Ba2Cu4Sb3Sn (P-4m2, No. 115); r²SCAN; absorption cross section per unit volume of a small sphere in water from 400 to 700 nm 14 μm²/μm³; absorption cross section per unit volume of a small sphere in water from 700 to 1350 nm 10 μm²/μm³
CsMgPO4·6H2O (F-43m); r²SCAN; zz component of the Cs electric-field-gradient tensor in its principal axis system 0.00 ×10²¹ V/m²; zz component of the Mg electric-field-gradient tensor in its principal axis system 0.00 ×10²¹ V/m²; zz component of the H electric-field-gradient tensor in its principal axis system 2.94 ×10²¹ V/m²; ηQ(H) 0.15; size of the H NMR quadrupolar coupling CQ 0.203 MHz; position of the highest-frequency peak in the hydrogen NQR spectrum 0.160 MHz
AsCuSr (I4_1md, No. 109); r2SCAN shifted to the HSE06 gap; calculated onset–gap separation (E_onset − E_gap) 0.28 eV; photon energy hν at the 10 per micron onset of direct absorption 1.92 eV; α_direct at λ = 589 nm 20 per μm; ideal PCE at 0.5 μm absorber thickness (direct transitions only) 15.0 %
CdIn2Se4 (I-42m, No. 121); HSE; calculated direct band gap 1.66 eV; calculated energy gap including spin-orbit interaction 1.52 eV; calculated minimum direct band gap with spin-orbit coupling 1.52 eV [expt.: CdIn2Se4 (phase not stated): band gap 1.55 eV (298 K); CdIn2Se4 (β): smallest direct gap 1.49 eV (300 K, absorption)]
SrCrIn5 (P4/mmm); r²SCAN; spectral width of the indefinite-permittivity range 0.00 eV; mean ε2 over 800–2500 nm (interband only, no Drude term) 51
Cl6FrIr (R-3m, No. 166); r2SCAN+rVV10; shortest Ir–Cl distance 2.30 Å; shortest Fr–Cl distance 3.75 Å
PtRhRu4 (C2/m, No. 12); r²SCAN; g(EF) 0.92 per eV per atom
Au6BaSr5 (Cmmm, No. 65); r²SCAN; interband ε2 at 3 eV 5.4; interband ε2 at 5 eV 5.0
CrTe8Zr3 (R-3m, No. 166); r2SCAN+rVV10; zz component of the Cr electric-field-gradient tensor in its principal axis system -2.10 ×10²¹ V/m²; ηQ(Cr) 0.01; size of the Cr NMR quadrupolar coupling CQ 7.61 MHz; position of the highest-frequency peak in the chromium NQR spectrum 3.80 MHz; zz component of the Zr electric-field-gradient tensor in its principal axis system -4.07 ×10²¹ V/m²; ηQ(Zr) 0.21
BiCa5 (Cmmm, No. 65); r²SCAN; Fermi-level density of states g(EF) in the presence of SOC 0.64 per eV per atom
Ta5Nb4W (P4/mmm); r²SCAN; interband ε2 at 0.5 eV 38; interband ε2 at 0.75 eV 14; interband ε2 at 1 eV 9.2; interband ε2 at 1.25 eV 9.0; interband ε2 at 1.5 eV 10; interband ε2 at 2 eV 12
Sr2V3O8 (C2/m); r2SCAN+U; net magnetic moment μ 0.23 Bohr magnetons per atom